Calculated properties

According to LAK with a full core hole on r2SCAN geometries, an O atom (neighbours In at 2.05 Å (which has 5 O), Zn at 2.06 Å (4 O), Zn at 2.06 Å (4 O), Zn at 2.09 Å (4 O)) in amorphous InGaZnO₄ with a low mass density of 5.24 g cm⁻³ (defect-free, quenched sample 4, 1 eV broadening, energy scale calibrated to ZnO's measured peak) (remark: not checked against measurements; a learned potential made the glass) has an absolute height of the 1st of 4 peaks in the oxygen K-edge absorption spectrum of 1.02 Mb, a σ_abs at O K-edge peak 2 of 4 of 1.02 Mb, an O K-edge NEXAFS cross section at the 3rd of 4 maxima of 0.37 Mb and an oxygen K-edge X-ray absorption cross section at peak 4 of 4 of 0.39 Mb.